Computed values

monoclinic tin selenide Sn₅Se₇(001) surface [C2/m, #12]
functional: DFT-r2SCAN
remark: on the second side of (001), C next to Se, O to Sn
energy barrier for CO₂ dissociation from the molecularly adsorbed state (r²SCAN): 2.50 eV
r2SCAN activation energy for CO₂ dissociation from the gas phase: 2.353 eV
r2SCAN energy of CO₂ fragments coadsorbed on neighboring sites: 1.56 eV
CO₂ dissociation TS energy (r2SCAN): 2.35 eV

monoclinic intermetallic Ag₂Zn₂Al(112) surface [C2/c, #15]
functional: DFT-r2SCAN
remark: on (112), C next to Zn, O to Al and Zn
energy barrier for CO₂ dissociation from the molecularly adsorbed state (r²SCAN): 0.45 eV
r2SCAN activation energy for CO₂ dissociation from the gas phase: 0.352 eV
r2SCAN energy of CO₂ fragments coadsorbed on neighboring sites: 0.09 eV
CO₂ dissociation TS energy (r2SCAN): 0.35 eV

TlPb3Se4 [Cmmm], (010) surface
functional: DFT-r2SCAN
remark: on the TlPbSe2 side of (010), next to Se
energy barrier for CO₂ dissociation from the molecularly adsorbed state (r²SCAN): 3.07 eV
r2SCAN activation energy for CO₂ dissociation from the gas phase: 2.926 eV
CO₂ dissociation TS energy (r2SCAN): 2.93 eV

hexagonal titanium gallium nitride Ti₂GaN(101̄0) surface [P6₃/mmc, #194]
functional: DFT-r2SCAN
remark: on (10−10), C next to Ga, O to Ti
energy barrier for CO₂ dissociation from the molecularly adsorbed state (r²SCAN): 0.92 eV